Computed values

Compound	Space group	Case	Theory	Minimum optical phonon frequency ω_min at the Γ point (imaginary modes negative) [cm⁻¹]
Sc4In3N7	R3m	-	PET-OMAD-S (machine-learned potential)	65.91
rhombohedral Li3AgSe2	R-3m	-	PBEsol	-47.59
Al3AsSb2	P3m1	-	LDA	48.21
YCl3	-	atomically thin sheet	SevenNet-0+D3(BJ) (machine-learned potential)	49.02